SrMg2O3 (Immm), (010) face, 4.1-Å-thick slab by PBEsol+D3 → electron affinity 1.17 eV
CdSn2S3 (Imm2), sheet, 2 layers by DFT (LDA) → electron affinity 4.19 eV